Q: What does rev-vdW-DF2 give for Cl_ad on the (110) face of W (Cl coverage 1.8 atoms/nm², lowest-energy site)?
A: The vibrational wavenumber of Cl in the frozen host (lowest of its three modes) is 134 cm⁻¹, the intermediate frequency among the three frozen-host vibrational modes of the chlorine atom is 149 cm⁻¹ and the ν_max(Cl) (highest of 3 modes, fixed host) is 244 cm⁻¹.

Task: estimate the DFT (r2SCAN) result for a single Cl atom inserted into amorphous Ta50Si20N30 (in one cell, at the most stable site, with nearby atoms Ta 2.54, Ta 2.60, N 2.72, Ta 2.77, Ta 2.87, N 2.88, Ta 2.88, N 2.92 Å away) (remark: a most stable site has a host atom moved to another place, and a lower one may have been missed; a learned potential made the glass).
Answer: vibrational frequency ν_min of Cl (lowest of 3 modes, fixed host) 167 cm⁻¹, partial-Hessian vibrational frequency (only the Cl atom displaced, middle of three modes) 247 cm⁻¹ and chlorine vibrational wavenumber in the fixed host (highest of three modes) 281 cm⁻¹